DFT results

Within the study of doping limits (r2SCAN, against HSE06's band edges), the indium gallium aluminum oxide In2GaAlO6 (No. 2) is found to have an E_pin(p-type) − E_VBM of 1.05 eV and an n-type Fermi-level limit below EC of -1.29 eV.
Within the study of doping limits (r2SCAN, against HSE06's band edges), the copper magnesium tungsten oxide Cu4Mg3WO8 (No. 166) is found to have an E_pin(p-type) − E_VBM of -0.53 eV and an n-type Fermi-level limit below EC of 0.65 eV.
Within the study of doping limits (r2SCAN+rVV10, against HSE06's band edges), LiMgBeInTe4 (No. 82) is found to have an E_pin(p-type) − E_VBM of 0.75 eV, an n-type Fermi-level limit below EC of 0.93 eV and a min(n-type doping limit below CBM, p-type doping limit above VBM) of 0.75 eV.
Within the study of doping limits (r2SCAN+rVV10, against HSE06's band edges), Mg3Si2Se6 (No. 163) is found to have an E_pin(p-type) − E_VBM of 0.82 eV, an n-type Fermi-level limit below EC of 1.39 eV and a min(n-type doping limit below CBM, p-type doping limit above VBM) of 0.82 eV.
Rb15In7Ir8O30 (C2/m) was studied in the study of doping limits (r2SCAN, against HSE06's band edges), where its E_pin(p-type) − E_VBM equals -1.15 eV and its n-type Fermi-level limit below EC equals 2.62 eV.
Within the study of doping limits (r2SCAN+rVV10, against HSE06's band edges), GeSe2 (No. 137) is found to have an E_pin(p-type) − E_VBM of -0.67 eV.
Within the study of doping limits (r2SCAN+rVV10, against HSE06's band edges), Mg8SbTe6I (Pmn21) is found to have an E_pin(p-type) − E_VBM of 1.23 eV, an n-type Fermi-level limit below EC of 1.05 eV and a min(n-type doping limit below CBM, p-type doping limit above VBM) of 1.05 eV.
Within the study of doping limits (r2SCAN, against HSE06's band edges), the barium titanium oxide Ba2TiO4 (No. 139) is found to have an E_pin(p-type) − E_VBM of 0.86 eV and an n-type Fermi-level limit below EC of -1.23 eV.
B5C2N5 (No. 51) was studied in the study of doping limits (r2SCAN+rVV10, against HSE06's band edges), where its E_pin(p-type) − E_VBM equals -1.26 eV, its n-type Fermi-level limit below EC equals -0.68 eV and its larger of the doping-limit offsets EC − E_lim(n) and E_lim(p) − EV equals -0.68 eV.
Within the study of doping limits (r2SCAN+rVV10, against HSE06's band edges), Ag5InGa24Se40 (P1) is found to have an E_pin(p-type) − E_VBM of 0.55 eV, an n-type Fermi-level limit below EC of 0.56 eV and a min(n-type doping limit below CBM, p-type doping limit above VBM) of 0.55 eV.
the barium lead titanium oxide BaPbTi2O6 (No. 107) was studied in the study of doping limits (r2SCAN, against HSE06's band edges), where its E_pin(p-type) − E_VBM equals 0.65 eV and its n-type Fermi-level limit below EC equals 0.40 eV.
K2NaTlSn2O6 (No. 8) was studied in the study of doping limits (r2SCAN, against HSE06's band edges), where its E_pin(p-type) − E_VBM equals 1.07 eV and its n-type Fermi-level limit below EC equals 1.91 eV.
the radium hafnium selenide RaHfSe3 (No. 62) was studied in the study of doping limits (r2SCAN+rVV10, against HSE06's band edges), where its E_pin(p-type) − E_VBM equals -0.60 eV and its n-type Fermi-level limit below EC equals -0.85 eV.
Within the study of doping limits (r2SCAN, against HSE06's band edges), Ag2CuPS4 (No. 121) is found to have an E_pin(p-type) − E_VBM of -0.73 eV and an n-type Fermi-level limit below EC of 1.04 eV.
CuGePSe (No. 29) was studied in the study of doping limits (r2SCAN, against HSE06's band edges), where its E_pin(p-type) − E_VBM equals -0.47 eV and its n-type Fermi-level limit below EC equals 0.26 eV.
GeSi4C5 (P21) was studied in the study of doping limits (r2SCAN, against HSE06's band edges), where its E_pin(p-type) − E_VBM equals -0.65 eV and its n-type Fermi-level limit below EC equals -0.54 eV.
Within the study of doping limits (r2SCAN+rVV10, against HSE06's band edges), Hf2(CN2)N2 (No. 164) is found to have an E_pin(p-type) − E_VBM of 0.60 eV and an n-type Fermi-level limit below EC of 0.70 eV.
Within the study of doping limits (r2SCAN, against HSE06's band edges), Li2MgSiTe3Se (Pc) is found to have an E_pin(p-type) − E_VBM of 0.81 eV, an n-type Fermi-level limit below EC of 1.22 eV and a min(n-type doping limit below CBM, p-type doping limit above VBM) of 0.81 eV.
Within the study of doping limits (r2SCAN, against HSE06's band edges), chalcopyrite BeSiAs2 (No. 122) is found to have an E_pin(p-type) − E_VBM of -0.37 eV and an n-type Fermi-level limit below EC of 0.17 eV.
chalcopyrite AgInTe2 was studied in the study of doping limits (r2SCAN+rVV10, against HSE06's band edges), where its E_pin(p-type) − E_VBM equals -0.11 eV and its n-type Fermi-level limit below EC equals 0.20 eV.
the indium aluminum selenide InAlSe3 (No. 9) was studied in the study of doping limits (r2SCAN, against HSE06's band edges), where its E_pin(p-type) − E_VBM equals 0.41 eV, its n-type Fermi-level limit below EC equals 0.06 eV and its min(n-type doping limit below CBM, p-type doping limit above VBM) equals 0.06 eV.
Within the study of doping limits (r2SCAN, against HSE06's band edges), the zinc beryllium selenide ZnBeSe2 (No. 31) is found to have an E_pin(p-type) − E_VBM of -0.77 eV and an n-type Fermi-level limit below EC of 0.93 eV.
Mg4SnGe11Se24 (No. 149) was studied in the study of doping limits (r2SCAN+rVV10, against HSE06's band edges), where its E_pin(p-type) − E_VBM equals 0.63 eV and its n-type Fermi-level limit below EC equals -0.40 eV.
the aluminum rhodium sulfide Al3RhS6 (No. 146) was studied in the study of doping limits (r2SCAN, against HSE06's band edges), where its E_pin(p-type) − E_VBM equals 0.60 eV and its n-type Fermi-level limit below EC equals 0.13 eV.
Al2GeTe (No. 122) was studied in the study of doping limits (r2SCAN, against HSE06's band edges), where its E_pin(p-type) − E_VBM equals 0.21 eV, its n-type Fermi-level limit below EC equals 0.28 eV and its min(n-type doping limit below CBM, p-type doping limit above VBM) equals 0.21 eV.
Within the study of doping limits (r2SCAN, against HSE06's band edges), the copper phosphide CuP15 (No. 14) is found to have an E_pin(p-type) − E_VBM of 0.62 eV, an n-type Fermi-level limit below EC of 0.54 eV and a min(n-type doping limit below CBM, p-type doping limit above VBM) of 0.54 eV.
Within the study of doping limits (r2SCAN, against HSE06's band edges), GaSbO4 (No. 14) is found to have an E_pin(p-type) − E_VBM of 1.75 eV.
Within the study of doping limits (r2SCAN, against HSE06's band edges), NaLi2Ga4SbTe6 (No. 1) is found to have an E_pin(p-type) − E_VBM of 0.60 eV, an n-type Fermi-level limit below EC of 0.46 eV and a min(n-type doping limit below CBM, p-type doping limit above VBM) of 0.46 eV.
Within the study of doping limits (r2SCAN, against HSE06's band edges), LiZn6Al17Te32 (P-4) is found to have an E_pin(p-type) − E_VBM of 0.81 eV, an n-type Fermi-level limit below EC of 0.99 eV and a min(n-type doping limit below CBM, p-type doping limit above VBM) of 0.81 eV.
Al3AsP2 (No. 36) was studied in the study of doping limits (r2SCAN, against HSE06's band edges), where its E_pin(p-type) − E_VBM equals -0.38 eV, its n-type Fermi-level limit below EC equals -0.36 eV and its larger of the doping-limit offsets EC − E_lim(n) and E_lim(p) − EV equals -0.36 eV.
Within the study of doping limits (r2SCAN, against HSE06's band edges), TiSi5N8 (No. 174) is found to have an E_pin(p-type) − E_VBM of 0.27 eV and an n-type Fermi-level limit below EC of 0.04 eV.
Within the study of doping limits (r2SCAN, against HSE06's band edges), Sr2CaONF (Imm2) is found to have an E_pin(p-type) − E_VBM of 0.84 eV and a min(n-type doping limit below CBM, p-type doping limit above VBM) of 0.84 eV.